At the isotropic Eliashberg theory in r2SCAN level, AlB2-type CaB₂ (spin-orbit: if heavy) shows a Tc (isotropic Migdal–Eliashberg) of 31.6 K.
According to isotropic Eliashberg theory in r2SCAN, Ti₃NbN₄ (#164) has a Tc (isotropic Migdal–Eliashberg) of 4.0 K.
At the isotropic Eliashberg theory in r2SCAN level, CaC6 (R-3m) shows a Tc (isotropic Migdal–Eliashberg) of 13.4 K. As measured, it has a superconducting temperature of 11.5 K (first stage).
At the isotropic Eliashberg theory in r2SCAN level, LiSc₂O₃ (#71) (spin-orbit: if heavy) shows a Tc (isotropic Migdal–Eliashberg) of 1.0 K.
At the isotropic Eliashberg theory in r2SCAN level, Zr5Zn2 (I4/mmm) (spin-orbit: if heavy) shows a Tc (isotropic Migdal–Eliashberg) of 4.5 K.
According to isotropic Eliashberg theory in PBEsol, InSnBi (#160) has a Tc (isotropic Migdal–Eliashberg) of 5.5 K.
According to isotropic Eliashberg theory in PBEsol, Sc₄Tc₃Ni (#229) has a Tc (isotropic Migdal–Eliashberg) of 9.6 K.
At the isotropic Eliashberg theory in r2SCAN level, AlTi₄N₅ (#166) (spin-orbit: if heavy) shows a Tc (isotropic Migdal–Eliashberg) of 8.9 K.
According to Eliashberg theory (on r2SCAN's linear response, with PBEsol's spin-orbit correction), Nb₆IrSi (#200) (spin-orbit: if heavy) has a Tc (isotropic Migdal–Eliashberg) of 18.6 K, a Tc (anisotropic Eliashberg, r2SCAN, any SOC correction included) of 18.6 K, an electron-phonon interaction constant λ of 1.31, a logarithmic average phonon frequency ω_log in r2SCAN, including any spin-orbit correction of 17.4 meV, a Sommerfeld coefficient γ (r2SCAN, SOC-corrected where applicable) of 47.48 mJ/(mol K²) and an intrinsic London penetration depth from r²SCAN, with any correction for spin-orbit coupling of 91 nm.
According to isotropic Eliashberg theory in r2SCAN, PmPt₂B₂C (#139) has a Tc (isotropic Migdal–Eliashberg) of 1.1 K.
At the isotropic Eliashberg theory in PBEsol level, Li₂PdH₃ (#71) shows a Tc (isotropic Migdal–Eliashberg) of 11.3 K.
At the isotropic Eliashberg theory in PBEsol level, Y₃CO (#70) shows a Tc (isotropic Migdal–Eliashberg) of 0.0 K.
At the Eliashberg theory (on r2SCAN's linear response, with PBEsol's spin-orbit correction) level, BaIr₂As₂ (#139) (spin-orbit: if heavy) shows a Tc (isotropic Migdal–Eliashberg) of 2.9 K, a Tc (anisotropic Eliashberg, r2SCAN, any SOC correction included) of 3.1 K, an electron-phonon interaction constant λ of 0.69, a logarithmic average phonon frequency ω_log in r2SCAN, including any spin-orbit correction of 10.9 meV, a Sommerfeld coefficient γ (r2SCAN, SOC-corrected where applicable) of 10.68 mJ/(mol K²) and an intrinsic London penetration depth from r²SCAN, with any correction for spin-orbit coupling of 66 nm.
At the isotropic Eliashberg theory in r2SCAN level, BeNbTe (#63) shows a Tc (isotropic Migdal–Eliashberg) of 5.8 K.
At the Eliashberg theory (on r2SCAN's linear response, with PBEsol's spin-orbit correction) level, Ta₈W (#162) (spin-orbit: if heavy) shows a Tc (isotropic Migdal–Eliashberg) of 6.3 K, a Tc (anisotropic Eliashberg, r2SCAN, any SOC correction included) of 6.5 K, an electron-phonon interaction constant λ of 0.85, a logarithmic average phonon frequency ω_log in r2SCAN, including any spin-orbit correction of 12.9 meV, a Sommerfeld coefficient γ (r2SCAN, SOC-corrected where applicable) of 45.15 mJ/(mol K²) and an intrinsic London penetration depth from r²SCAN, with any correction for spin-orbit coupling of 43 nm.
At the isotropic Eliashberg theory in r2SCAN level, PaZr₅N₆ (#12) shows a Tc (isotropic Migdal–Eliashberg) of 6.5 K.
According to isotropic Eliashberg theory in PBEsol, RaThHg₂Pb₂ (#187) has a Tc (isotropic Migdal–Eliashberg) of 0.0 K.
At the isotropic Eliashberg theory in r2SCAN level, Pd3Se2 (R32) shows a Tc (isotropic Migdal–Eliashberg) of 0.0 K.
According to isotropic Eliashberg theory in r2SCAN, Sr2Rh (I4/m) (spin-orbit: if heavy) has a Tc (isotropic Migdal–Eliashberg) of 0.0 K.
According to isotropic Eliashberg theory in r2SCAN, ScBeSi (#194) (spin-orbit: if heavy) has a Tc (isotropic Migdal–Eliashberg) of 0.0 K.
According to isotropic Eliashberg theory in r2SCAN, MoTc2Ga (P42/mmc) (spin-orbit: if heavy) has a Tc (isotropic Migdal–Eliashberg) of 2.0 K.
At the isotropic Eliashberg theory in PBEsol level, Sc₂Mg₂O (#227) shows a Tc (isotropic Migdal–Eliashberg) of 0.0 K.
According to Eliashberg theory (on r2SCAN's linear response, with PBEsol's spin-orbit correction), HfTiN₂ (#166) (spin-orbit: if heavy) has a Tc (isotropic Migdal–Eliashberg) of 10.6 K, a Tc (anisotropic Eliashberg, r2SCAN, any SOC correction included) of 11.5 K, an electron-phonon interaction constant λ of 0.80, a logarithmic average phonon frequency ω_log in r2SCAN, including any spin-orbit correction of 26.6 meV, a Sommerfeld coefficient γ (r2SCAN, SOC-corrected where applicable) of 6.59 mJ/(mol K²) and an intrinsic London penetration depth from r²SCAN, with any correction for spin-orbit coupling of 38 nm.
At the isotropic Eliashberg theory in PBEsol level, Na₄B₅C₅ (#8) shows a Tc (isotropic Migdal–Eliashberg) of 32.9 K.